Calculations on rhombohedral ZnSc₄As₄S (R3m) with DFT (PBEsol) yield a calculated bandgap energy of 1.1 eV.
Calculations on orthorhombic CdZn₂STe₂ (C222) (+2% biaxial strain in (001), no Poisson relaxation) with MS-B86bl yield a calculated bandgap energy of 0.0 eV.
With PBEsol+D3(BJ), we obtain for triclinic C₂₀H₁₇N₃O₃ (P1) a calculated bandgap energy of 2.6 eV.
Calculations on monoclinic iron cobalt silicide FeCo₃Si₂ (C2/m) (at 2.5 gigapascals) with HSE06 hybrid DFT (remark: doubtful) yield a calculated bandgap energy of 0.0 eV.
With PBEsol+DMFT, we obtain for MnFe6Al5 (Cmmm) a calculated bandgap energy of 0.0 eV.
Calculations on LaYAl2O6 (P4/mmm) with GW (G₀W₀@HSE06) yield a calculated bandgap energy of 5.2 eV.
Calculations on orthorhombic Al₂Se₃ (dialuminum triselenide) (Imm2) with HSE06 hybrid DFT yield a calculated bandgap energy of 2.5 eV. In the lab, Al2Se3 (α) shows a band gap of 3.1 eV.
Calculations on C8H8O2Te2 (P-1) (-1% biaxial strain in the (001) plane) with r2SCAN+D3(BJ)-ATM yield a calculated bandgap energy of 0.3 eV.